Computed values

| compound | space group | functional | average nearest-neighbor distance at the 6-coordinate Mo site [Å] |
|---|---|---|---|
| monoclinic MoW₃SSe₇ | Cm | r2SCAN+D3(BJ) | 2.525 |
| monoclinic MoSnSSe₃ | Cm | r2SCAN+rVV10 | 2.543 |